Simulation summary

orthorhombic Al3Cu2Sr (Cmcm) | DFT-HSE06 | electronic density of states near the Fermi level (within about 0.4 eV): 0.177 states/eV per atom
BaZnIn3 (I4mm), Mg substituting for Zn, 1 in 5 | WC | electronic density of states near the Fermi level (within about 0.4 eV): 0.376 states/eV per atom
CaPd2Zn2 (I4/mmm), neutral B interstitial, 30-atom cell | DFT-PBEsol | electronic density of states near the Fermi level (within about 0.4 eV): 0.365 states/eV per atom
monoclinic Al3CuNiPdZrHf2 (Pm) | DFT-PBEsol | electronic density of states near the Fermi level (within about 0.4 eV): 0.591 states/eV per atom | E_mix (ref. Zr3PdNiCuAl3 and Hf3PdNiCuAl3, both P-6): -0.567 meV per atom
rhombohedral In4MnMgSe8 (R3m) | BEEF-vdW (remark: not the ground state) | electronic density of states near the Fermi level (within about 0.4 eV): 0.133 states/eV per atom | spin polarization around the Fermi energy: 80.56 % | largest single-site spin moment (m_max): 4.307 μB
Hf4ZrSTe9 (Cm) | r2SCAN+D3(BJ) | electronic density of states near the Fermi level (within about 0.4 eV): 0.195 states/eV per atom
CoPt4 (I4/mmm), neutral Co vacancy, 25-atom cell | DFT-HSE06 | electronic density of states near the Fermi level (within about 0.4 eV): 0.636 states/eV per atom | spin polarization around the Fermi energy: -19.31 % | net spin magnetic moment per cell: 14.49 μB | largest single-site spin moment (m_max): 2.400 μB
tetragonal CoRhTa4 (P4/mcc), copper at the cobalt position (Cu_Co), 1/4 substitution | MS-PBEl | electronic density of states near the Fermi level (within about 0.4 eV): 0.846 states/eV per atom